First-principles data

Within r2SCAN with HSE06's shift, amorphous Ge46As19Se35 (remark: a learned potential made the glass; this method failed a lab check: Tauc gap, between like materials) is found to have a calculated optical band gap (Tauc) of 0.631 eV.
Within r2SCAN with HSE06's shift, glassy SiBOxNy (Si:B = 62:38, O:N = 58:42) (remark: a learned potential made the glass) is found to have a calculated optical band gap (Tauc) of 5.23 eV and a RI at 633 nm of 1.643.
Within r2SCAN with HSE06's shift, a-ZrAlTeOx (Zr:Al:Te = 58:35:7) (remark: a learned potential made the glass) is found to have a calculated optical band gap (Tauc) of 4.89 eV and a RI at 633 nm of 2.023.
glassy Ge0.34Sb0.13Te0.23Se0.3 was studied in r2SCAN with HSE06's shift (remark: a learned potential made the glass; this method failed a lab check: Tauc gap, between like materials), where its calculated optical band gap (Tauc) equals 0.868 eV.
Within r2SCAN with HSE06's shift, glassy Zr0.9Ge0.05Te0.05O2 (remark: a learned potential made the glass) is found to have a calculated optical band gap (Tauc) of 4.75 eV and a RI at 633 nm of 2.157.
glassy Ta0.65La0.35O2.15 was studied in r2SCAN with HSE06's shift (remark: a learned potential made the glass), where its calculated optical band gap (Tauc) equals 5.00 eV and its RI at 633 nm equals 2.047.
glassy Si0.59Zr0.34Ba0.07O1.93 was studied in r2SCAN with HSE06's shift (remark: a learned potential made the glass), where its calculated optical band gap (Tauc) equals 5.79 eV and its RI at 633 nm equals 1.726.
amorphous Si69Al17Zr14 oxide was studied in r2SCAN with HSE06's shift (remark: a learned potential made the glass), where its calculated optical band gap (Tauc) equals 5.81 eV and its RI at 633 nm equals 1.572.